{"formula": "amorphous-phase InGaZnO4", "case": "metal atom (of those within 4 Å) whose 1s level changes most at interstitial H (charge +1)", "xc": "r2SCAN ΔSCF", "remark": "not checked against measurements; a learned potential made the glass; without the cell's charged background, about 0.2 eV higher per unit of positive charge; some sites include a lasting rearrangement of the glass", "min. ΔBE(In 3d) (11 In sites, vs. mean In BE of the defect-free film) [eV]": -0.20, "In 3d core-level binding energy shift relative to the In average in the defect-free film (maximum over 11 sites where the atom is In) [eV]": 0.62, "ΔEB(In 3d) relative to the In average in the defect-free film (mean of the 7 sites coordinated to 5 O) [eV]": 0.29, "ΔEB(In 3d) relative to the In average in the defect-free film (mean of the 4 sites coordinated to 6 O) [eV]": 0.03}
{"formula": "amorphous indium gallium zinc oxide with an atomic ratio of In:Ga:Zn = 4:1:1", "case": "In atom (neighbours O at 2.11, 2.17, 2.25, 2.25 and 2.38 Å; H at 1.87 Å; nearest metal In at 3.23 Å; 1.8 Å from the defect) at an O vacancy holding one H (charge -1; as H on metal; the missing O was bonded to 4 In; nearest metals In at 1.8 Å, In at 2.0 Å, In at 2.6 Å, In at 2.8 Å and In at 3.4 Å)", "xc": "HSE06 ΔSCF on r2SCAN geometries", "remark": "not checked against measurements; a learned potential made the glass; it may ionize in a larger cell; metals trap two of the electrons, and in HSE06 such forms are almost never as stable as charge +1; without the cell's charged background, about 0.2 eV higher per unit of positive charge", "In 3d core-level binding energy shift relative to the In average in the defect-free film [eV]": 0.16}
{"formula": "amorphous-phase In2O3", "case": "In atom (neighbours O at 2.14, 2.14, 2.15, 2.20, 2.24 and 2.41 Å; nearest metal In at 3.34 Å), defect-free, quenched sample 4", "xc": "r2SCAN ΔSCF", "remark": "not checked against measurements; a learned potential made the glass", "In 3d core-level binding energy shift relative to the In average in the defect-free film [eV]": -0.13}
{"formula": "amorphous In-Ga-Zn oxide (In:Ga:Zn = 4:2:3)", "case": "In atom (with a share of the trapped electrons; neighbours O at 2.09, 2.11, 2.16 and 2.30 Å; nearest metal In at 2.80 Å; 2.07 Å from the defect) at an O vacancy holding one H (charge -1; as H on metal; the missing O was bonded to 2 In and 1 Zn; nearest metals In at 1.7 Å, In at 2.1 Å, Zn at 2.1 Å, In at 3.4 Å and In at 3.5 Å)", "xc": "r2SCAN ΔSCF", "remark": "not checked against measurements; a learned potential made the glass; metals trap two of the electrons, and in HSE06 such forms are almost never as stable as charge +1; without the cell's charged background, about 0.2 eV higher per unit of positive charge", "In 3d core-level binding energy shift relative to the In average in the defect-free film [eV]": -0.33}
{"formula": "amorphous indium gallium zinc oxide with an atomic ratio of In:Ga:Zn = 10:1:1", "case": "In atom (neighbours O at 2.09, 2.13, 2.15, 2.23 and 2.27 Å; H at 1.98 Å; nearest metal In at 3.12 Å; 1.98 Å from the defect) at interstitial H (charge -1; as H on metal; nearest metals In at 2.0 Å, In at 2.0 Å, In at 2.5 Å, In at 3.0 Å and Zn at 3.1 Å)", "xc": "LAK ΔSCF on r2SCAN geometries", "remark": "not checked against measurements; a learned potential made the glass; usually not the lowest form at this charge; without the cell's charged background, about 0.2 eV higher per unit of positive charge", "In 3d core-level binding energy shift relative to the In average in the defect-free film [eV]": -0.40}